Simulation summary

Ag$_2$V$_2$O$_7$ (C2/m) | DFT (r2SCAN) | valence-band separation E$_{v1}$ − E$_{v2}$ within the VBM spin channel: 0.32 eV